Calculated properties

V_S with NH added near the interface between amorphous HfO2 and monolayer MoS2, 1L-MoS2 side of interface 1, defect-interface separation 1.5 Å by r2SCAN+rVV10 (remark: one site in one model; a nearby site is lower; a lower state of another sort isn't counted; a broken-symmetry spin state; the passivant doesn't stay bonded at the defect; includes a wider rearrangement of the stack; not checked against measurements) → binding energy (positive if bound) relative to a free NH radical (Fermi level at the CBM of monolayer MoS2) 6.23 eV
V_O with NH added, near the amorphous SiO2/amorphous InGaZnO4 interface, 6.4 Å deep in a-InGaZnO4, measured from interface 1 by hybrid DFT (HSE06) (remark: one site in one model; a nearby site is lower; a lower state of another sort isn't counted; a lower structure may be missing; the passivant doesn't stay bonded at the defect; includes a wider rearrangement of the stack; an unsure charge correction; not checked against measurements) → binding energy EB relative to the NH radical in vacuum (electron chemical potential at the VBM of amorphous InGaZnO4, positive means bound) 9.51 eV, binding energy EB w.r.t. an isolated NH radical (EF = (EC + EV)/2 in a-InGaZnO4, positive means bound) 4.26 eV
an O vacancy with added NH near the interface of SiO2 on the polar faces of 4H-SiC, 0.7 Å into the amorphous SiO2 from interface 2, the C face, (000-1), of 4H-SiC against SiO2 by DFT (r2SCAN) (remark: one site in one model; not checked against measurements) → Eb (positive if bound) relative to an isolated NH radical at fixed charge +1 5.95 eV, Eb (positive if bound) relative to an isolated NH radical at fixed charge 0 4.96 eV, binding energy (positive if bound) relative to a free NH radical (Fermi level at the VBM of 4H-SiC) 5.02 eV, binding energy (positive if bound) relative to a free NH radical (Fermi level at mid-gap of 4H-SiC) 4.96 eV, binding energy (positive if bound) relative to a free NH radical (Fermi level at the CBM of 4H-SiC) 4.96 eV
an O vacancy with added NH near the interface of amorphous Al2O3 on amorphous SiO2, 1.2 Å into the amorphous Al2O3 from interface 1 by HISS (remark: one site in one model; a nearby site is lower; a lower state of another sort isn't counted; includes a wider rearrangement of the stack; a lower structure may be missing; the passivant doesn't stay bonded at the defect; the defect moves or rebonds away from this site; an unsure charge correction; not checked against measurements) → binding energy EB relative to the NH radical in vacuum (electron chemical potential at the VBM of amorphous Al2O3, positive means bound) 4.49 eV